Calculated properties

crystal  symmetry  system  method  remark  result
dried amorphous SiO$_2$ substrate with exposed, strained silicon sites and 1.4 × 10¹⁴ free OH groups per cm²  -  O atom (in C2H3O2; bonded to C, and to Si of the surface) of reacted acetic acid (split into C2H3O2 (on Si) and H (on O)), adsorbate coverage of 0.69 per nm²  r²SCAN on r²SCAN+rVV10 geometries  one small patch, and a learned potential made the glass; the surface is metastable, as it has a lower form; other products may be lower  Bader charge on O in the ground state -1.38 e; Bader charge on core-ionised O, counting the hole's positive charge -0.78 e; Bader electrons gained by the adsorbate upon core-hole creation (overestimates the charge transfer) 0.14
monoclinic HfO$_2$  -  Au interstitial defect (Au$_{\mathrm{i}}$), charge +3, atom: O with 1 Au at 1.99 Å and 3 Hf at 2.17 to 2.28 Å, 2.0 Å from the defect  r2SCAN meta-GGA  -  ground-state Bader charge of O -1.12 e; change in O Bader charge relative to the perfect crystal 0.17 e
monoclinic ZrO2  P21/c  Si on Zr's site next to a vacancy of O, charge +2, on the O site with 4 Zr at 2.15 to 2.27 Å and the O site with 3 Zr at 2.05 to 2.16 Å, atom: O with 1 Si at 1.70 Å and 2 Zr at 2.17 to 2.69 Å, part of the defect  r2SCAN meta-GGA  -  ground-state Bader charge of O -1.53 e
InGaZnO4  P2/m  Zr on Ga's site, Ga and Zn ordered in rows, charge +1  r2SCAN meta-GGA  -  4-atom average of the O net atomic charge (Bader) at 2.0 Å from the defect center -1.31 e; net atomic charge from Bader analysis for one O atom 2.2 Å from the center of the defect -1.34 e; net atomic charge from Bader analysis for one Ga atom 3.2 Å from the center of the defect 1.91 e; 2-atom average of the Zn net atomic charge (Bader) at 3.3 Å from the defect center 1.32 e; 2-atom average of the Ga net atomic charge (Bader) at 3.4 Å from the defect center 1.93 e; 4-atom average of the Zn net atomic charge (Bader) at 3.4 Å from the defect center 1.33 e
hydroxylated alpha-phase Al$_2$O$_3$ (0001) with 15.3 × 10¹⁴ bridging OH groups per cm²  -  surface O atom (bonded to 2 Al, and to Al of the adsorbate; accepting an H bond from O; 0.1 Å above the adsorbate-free surface's top heavy atom) beside the adsorbed product of the step O-SiMe3* + AlMe3 → O-AlMe2* + SiMe4 (earlier: SiMe3(NMe2) binds at O-H and loses NMe2 as HNMe2), adsorbate coverage of 0.73 per nm²  r²SCAN on r²SCAN+rVV10 geometries  the product may have lower forms  Bader charge on O in the ground state -1.65 e; Bader charge on core-ionised O, counting the hole's positive charge -0.94 e